compound, symmetry, case, method, remark, result
monoclinic Sc2Pt4Zn3, "C2/m, monoclinic", -, GGA-PBEsol, -, 589 nm reflectivity 54.52 %; index of refraction n for 589 nm light 3.226; Im(ñ) at 589 nm 3.243; index of refraction n for 193 nm light 1.558; Im(ñ) at 193 nm 2.205
trigonal PbSi2C3, "P3m1, trigonal", "phosphorus substituting for silicon (P_Si) (site 1 of 4), 1 out of 12", GGA-PBEsol, -, 589 nm reflectivity 27.82 %; index of refraction n for 589 nm light 3.205; Im(ñ) at 589 nm 0.285; index of refraction n for 193 nm light 2.493; Im(ñ) at 193 nm 2.782
monoclinic Ta3NbSeS11, "Pm, monoclinic", -, MVS, -, 589 nm reflectivity 36.32 %; index of refraction n for 589 nm light 3.880; Im(ñ) at 589 nm 0.747; index of refraction n for 193 nm light 2.058; Im(ñ) at 193 nm 2.180
orthorhombic InGa2Al5N8, "C222, orthorhombic", "neutral hydrogen in an interstitial position (H_i), simulation box of 32 atoms", N12, -, 589 nm reflectivity 12.03 %; index of refraction n for 589 nm light 2.056; Im(ñ) at 589 nm 0.096; index of refraction n for 193 nm light 2.767; Im(ñ) at 193 nm 1.353
zinc-blende HgTe, -, "antimony substituting for mercury (Sb_Hg), 6.25% Sb doping", r²SCAN, "doubtful: the k-mesh, or the interpolation on it, may be too coarse", 589 nm reflectivity 32.67 %; index of refraction n for 589 nm light 2.937; Im(ñ) at 589 nm 1.396
TiMnFeAl, F-43m, -, GGA-PBEsol, doubtful, 589 nm reflectivity 52.60 %; index of refraction n for 193 nm light 1.352
monoclinic TaV2SnS8, "P2/m, monoclinic", -, rev-vdW-DF2, -, 589 nm reflectivity 36.31 %; index of refraction n for 589 nm light 2.711; Im(ñ) at 589 nm 1.804; index of refraction n for 193 nm light 1.802; Im(ñ) at 193 nm 1.895
orthorhombic Be8S7O, "Imm2, orthorhombic", -, HSE06+BSE, -, 589 nm reflectivity 15.87 %; index of refraction n for 589 nm light 2.325
cubic TiCuNiAl, "F-43m, cubic", -, MS-B86bl, -, 589 nm reflectivity 45.12 %; index of refraction n for 589 nm light 3.365; Im(ñ) at 589 nm 2.339; index of refraction n for 193 nm light 1.543; Im(ñ) at 193 nm 2.287
tetragonal V6CrFe, "P4/mmm, tetragonal", -, r²SCAN, -, 589 nm reflectivity 62.28 %; index of refraction n for 589 nm light 3.614; Im(ñ) at 589 nm 4.127; index of refraction n for 193 nm light 0.611; Im(ñ) at 193 nm 2.461
tetragonal Zr8Ga2BC, "P422, tetragonal", -, GGA-PBEsol, -, 589 nm reflectivity 54.99 %; index of refraction n for 589 nm light 2.562; Im(ñ) at 589 nm 3.175; index of refraction n for 193 nm light 1.846; Im(ñ) at 193 nm 2.574
rhombohedral MgPtO3, "R3c, rhombohedral", "indium substituting for magnesium (In_Mg), 1 out of 8", SCAN, "doubtful: the moment doesn't fit the electron count, so bands are partly filled on this k-mesh", 589 nm reflectivity 29.13 %; index of refraction n for 589 nm light 3.324; Im(ñ) at 589 nm 0.252; index of refraction n for 193 nm light 1.201; Im(ñ) at 193 nm 1.290
tetragonal TiNiCo2Al10, "I4/mmm, tetragonal", -, GGA-PBEsol, -, 589 nm reflectivity 51.72 %; index of refraction n for 589 nm light 3.751; Im(ñ) at 589 nm 2.917; index of refraction n for 193 nm light 0.888; Im(ñ) at 193 nm 2.653
monoclinic Na6AsPS8, "Pm, monoclinic", -, r²SCAN, -, 589 nm reflectivity 11.57 %; index of refraction n for 589 nm light 2.031; Im(ñ) at 589 nm 0.000; index of refraction n for 193 nm light 2.125; Im(ñ) at 193 nm 0.915
tetragonal SrPd3Ga, "P4/nmm, tetragonal", -, r²SCAN, -, 589 nm reflectivity 59.79 %; index of refraction n for 589 nm light 1.971; index of refraction n for 193 nm light 0.963; Im(ñ) at 193 nm 1.168
tetragonal TiNb2Ge2, "P4/mbm, tetragonal", -, rMS-RPBEl, -, 589 nm reflectivity 51.07 %; index of refraction n for 589 nm light 3.158; Im(ñ) at 589 nm 2.920; index of refraction n for 193 nm light 2.067; Im(ñ) at 193 nm 2.712